First-principles data

[DFT (r2SCAN)] Cs3Bi(PO4)2 [No. 164]: formation energy = -2.26 eV/atom
[DFT (r2SCAN)] Sc3Si5 [No. 43]: formation energy = -0.62 eV/atom; vs observed: Sc3Si5 (AlB2 type, P6/mmm): formation enthalpy -569 kJ/mol (298 K)
[DFT (r2SCAN)] Sr3Y2O6 [I4/mmm]: formation energy = -3.21 eV/atom
[DFT (r2SCAN)] Mg3Rh3Ga [No. 65]: formation energy = -0.57 eV/atom
[DFT (r2SCAN)] Ba2RhPt3Sb4 [No. 115]: formation energy = -0.86 eV/atom
[DFT (r2SCAN)] CaCuMnSe3 [P21/m]: formation energy = -1.08 eV/atom
[r²SCAN+rVV10] C6H3O3NI2 [No. 2]: formation energy = -0.09 eV/atom
[r²SCAN+U+rVV10] MnGa2Cl4 [No. 55]: formation energy = -1.10 eV/atom
[DFT (r2SCAN)] Cu4Zn3Al2 [No. 164]: formation energy = -0.14 eV/atom
[r²SCAN+U] K3NpCl7 [No. 8]: formation energy = -2.19 eV/atom
[r²SCAN+rVV10] N2S3O5 [No. 14]: formation energy = -0.60 eV/atom
[r²SCAN+rVV10] CoTh6Cl15 [No. 229]: formation energy = -2.23 eV/atom
[DFT (r2SCAN)] Pd6Zn5 [No. 71]: formation energy = -0.52 eV/atom
[DFT (r2SCAN)] Ag2Hf(PO4)2 [No. 147]: formation energy = -2.25 eV/atom
[DFT (r2SCAN)] Ba3Ag2Au3 [No. 63]: formation energy = -0.62 eV/atom
[DFT (r2SCAN)] HfPd6In [No. 123]: formation energy = -0.72 eV/atom